First-principles data

Formula & Space group & Case & Functional & Remark & Principal ⁶⁹Ga hyperfine value (smallest in size) [MHz] & Principal ⁶⁹Ga hyperfine value (middle in size) [MHz] & Principal ⁶⁹Ga hyperfine value (largest in size) [MHz] \\
\hline
wurtzite GaN & P6₃mc & scandium dopant on a gallium site complexed with a calcium dopant on a gallium site, charge +1, spin 1, about Cs symmetry, nucleus: Ga with 4 N at 1.92 to 1.96 Å, 1.96 Å from the atom with the most spin, mean of 2 alike & HSE06 & the isotropic part lacks core polarization & -48.1 & -50.3 & -51.3 \\